Computed values

We ran DFT (PBEsol) on a cluster of 2 Cu atoms on the bare TiN(100) surface (lowest form found, unreacted with the surface) (remark: the same calculation in r2SCAN+rVV10 missed its lab check) and found that its energy per atom to break the cluster up completely into isolated adatoms on the surface is 0.59 eV, its detachment energy of one atom to an isolated adatom is 1.17 eV, its E/atom above the bulk metal is 1.57 eV and its binding energy per atom relative to free atoms (positive = bound) is 2.51 eV.

When Al5 cluster on W(110) (lowest form found, unreacted with the surface) is calculated with r²SCAN+rVV10 (remark: this method missed its lab check), the energy per atom to break the cluster up completely into isolated adatoms on the surface is 0.34 eV, the detachment energy of one atom to an isolated adatom is 0.38 eV, the E/atom above the bulk metal is -0.88 eV, the binding energy per atom relative to free atoms (positive = bound) is 4.62 eV and the fragmentation energy into adsorbed clusters of 3 and 2 atoms is 0.58 eV.

When Ta_2/hydroxylated α-Al₂O₃(0001) with 15.3 μ-OH per nm² (lowest form found, unreacted with the surface) is calculated with rev-vdW-DF2 (remark: the same calculation in r2SCAN+rVV10 missed its lab check; rests on an intact structure that is metastable against reacting with the surface), the energy per atom to break the cluster up completely into isolated adatoms on the surface is 1.90 eV, the detachment energy of one atom to an isolated adatom is 3.80 eV, the E/atom above the bulk metal is 4.89 eV and the binding energy per atom relative to free atoms (positive = bound) is 3.36 eV.

When monolayer MoS₂ with an adsorbed Ru_2 cluster (lowest form found, unreacted with the surface) is calculated with rev-vdW-DF2 (remark: the same calculation in r2SCAN+rVV10 missed its lab check; a much lower form may have been missed; rests on an intact structure that is metastable against reacting with the surface), the energy per atom to break the cluster up completely into isolated adatoms on the surface is 0.56 eV, the detachment energy of one atom to an isolated adatom is 1.12 eV, the E/atom above the bulk metal is 3.41 eV and the binding energy per atom relative to free atoms (positive = bound) is 3.75 eV.

We ran r²SCAN+rVV10 on a 3-atom Ru cluster on chlorinated monoclinic HfO2(-111), with 2.3 terminal Cl and 6.9 bridging Cl per nm² (lowest form found, including any reaction with the surface) (remark: this method missed its lab check; may include a change of the surface itself; it reacts with the surface, and a lower structure may well be missing) and found that its energy per atom to break the cluster up completely into isolated adatoms on the surface is 0.53 eV, its E/atom above the bulk metal is 2.55 eV and its binding energy per atom relative to free atoms (positive = bound) is 4.12 eV.

When 4-atom W cluster on clean Si(100), p(2×2) asymmetric-dimer reconstruction (lowest form found, unreacted with the surface) is calculated with rev-vdW-DF2 (remark: the same calculation in r2SCAN+rVV10 missed its lab check; may include a change of the surface itself; an atom lies within the surface; a much lower form may have been missed; rests on an intact structure that is metastable against reacting with the surface; the flat form isn't level), the energy per atom to break the cluster up completely into isolated adatoms on the surface is 1.00 eV and the detachment energy of one atom to an isolated adatom is 1.75 eV.

When a 4-atom Ir cluster on α-cristobalite SiO2(101) with 4.9 Si-CH3 per nm² (lowest form found, unreacted with the surface) is calculated with HSE06+D3(BJ)//r²SCAN+rVV10 (remark: the same calculation in r2SCAN+rVV10 missed its lab check; rests on an intact structure that is metastable against reacting with the surface), the energy per atom to break the cluster up completely into isolated adatoms on the surface is 2.74 eV, the binding energy per atom relative to free atoms (positive = bound) is 3.31 eV and the fragmentation energy into adsorbed clusters of 2 and 2 atoms is 3.99 eV.

We ran r²SCAN+rVV10 on a 3-atom Ru cluster on bare θ-TaN(0001), ending in Ta (lowest form found, unreacted with the surface) (remark: this method missed its lab check; the program warned about an electronic state; the slab's magnetism may be an artefact) and found that its energy per atom to break the cluster up completely into isolated adatoms on the surface is -0.23 eV, its detachment energy of one atom to an isolated adatom is -0.33 eV, its E/atom above the bulk metal is -0.08 eV and its binding energy per atom relative to free atoms (positive = bound) is 6.75 eV.

When Ag_2 adsorbed on the (2×2) O(hcp)/Ru(0001) surface at 0.25 ML O coverage (lowest form found, unreacted with the surface) is calculated with r²SCAN+rVV10 (remark: this method missed its lab check; the slab's magnetism may be an artefact), the energy per atom to break the cluster up completely into isolated adatoms on the surface is 0.09 eV, the detachment energy of one atom to an isolated adatom is 0.18 eV, the E/atom above the bulk metal is 0.50 eV and the binding energy per atom relative to free atoms (positive = bound) is 2.67 eV.